GeSi5 (P21/m), (010) surface, 7.7 Å film, hydrogen-capped
functional: PBEsol
surface energy relative to the bulk and H2 molecules: 0.195 J/m²

W2Ru6Si3Ge (I4mm)
functional: PBEsol
formation energy: -0.42 eV per atom

Y$_5$PtS$_4$ (I4/mmm)
functional: PBEsol
remark: without LO-TO splitting
highest zone-center phonon frequency: 302 cm⁻¹

SrRhZn (P4/nmm), (100)-oriented surface, thickness t = 9.0 Å
functional: r²SCAN+rVV10+SOC
work function: 3.11 eV

Mg3Y3AuCu2 (P-62m), (10-10) surface, 19.2 Å film
functional: r²SCAN
mean distance to the nearest neighbour: 2.821 Å
distance between the film's outermost nuclei: 17.89 Å
shortest distance between two atoms: 2.678 Å

Ta5GaB2 (Fmmm), neutral Ga-on-Ta antisite (3-fold site), 32-atom cell
functional: r²SCAN
density of states within about 0.4 eV of the Fermi level: 0.438 states/eV per atom

Hf$_2$AlB$_6$, (10$\bar{1}$0)-oriented film, film thickness ca. 9 Å, Miller–Bravais indices {11-20} in the underlying hexagonal lattice
functional: HSE06
work function: 4.34 eV

Ti2Fe3Pt4 (C2/m)
functional: PBEsol
remark: without LO-TO splitting
highest zone-center phonon frequency: 265 cm⁻¹

Mn3Si4 (I4/mmm)
functional: HSE06
theoretical band gap: 0.00 eV

PbZrO$_3$ (P2$_1$/c), (110)-oriented surface, thickness t = 8.7 Å
functional: HSE06
theoretical band gap: 3.10 eV

TiNb$_5$Ta$_2$C$_6$ (Amm2)
functional: HSEsol
volume: 12.0 Å³ per atom

Al$_2$SnIBr$_5$ (P1)
functional: PET-OMAD-S+D3(BJ) (machine-learned potential)
volume: 30.2 Å³ per atom

MoPd$_6$Al (P4/mmm)
functional: PBEsol
density of states within about 0.4 eV of the Fermi level: 0.693 states/eV per atom
spin polarisation near the Fermi level: 11.00 %
largest spin moment on one atom: 0.369 μB

Zr$_6$In$_2$N (Fm$\bar{3}$m), $\mathrm{O_{N}}$ center, on 1 of 4 sublattice sites
functional: r²SCAN
lattice constant a: 9.003 Å
mean distance from the doped site to its 6 nearest neighbours: 2.293 Å
change in volume per atom: -0.140 %

USbTe (P4/nmm), neutral $\mathrm{Vac_{Te}}$ center, supercell size: 24 atoms, reference: pure elements
functional: PBEsol
formation energy: 3.81 eV

Na$_3$HCl$_2$ (P$\bar{3}$m1)
functional: HSEsol
theoretical band gap: 5.09 eV

Pt$_4$Pd$_4$Bi (I4/mmm), (100)-oriented surface, thickness t = 12.7 Å
functional: r²SCAN+SOC
work function: 4.73 eV

Mg$_2$Y$_3$In (P$\bar{3}$m1), (11$\bar{2}$0)-oriented surface, thickness t = 10.6 Å
functional: HSE06
theoretical band gap: 0.00 eV

In$_2$Ga$_3$As$_3$Sb$_2$ (Cm), (010)-oriented surface, thickness t = 8.5 Å
functional: HSE06
theoretical band gap: 1.50 eV

SrPtIn (P31m), $\mathrm{Cd_{In}}$ center, on 1 of 9 sublattice sites
functional: HSE12
density of states within about 0.4 eV of the Fermi level: 0.387 states/eV per atom

Ag$_9$Cu (P4/mmm), (110)-oriented surface, thickness t = 6.1 Å
functional: HSE06
remark: doubtful: it includes the strain energy of another functional's geometry
surface energy: 0.87 J/m²

Hf3Zn3N (Fd-3m)
functional: HISS
density of states within about 0.4 eV of the Fermi level: 0.474 states/eV per atom

C14 TiZn$_2$, $\mathrm{Ga_{Zn}}$ center (12-fold site), on 1 of 24 sublattice sites
functional: PBEsol
remark: doubtful
net spin moment of the cell: 12.75 μB

MgB$_2$C$_2$ (Pnnm), (001)-oriented surface, thickness t = 5.5 Å
functional: PBEsol
electron affinity: 3.91 eV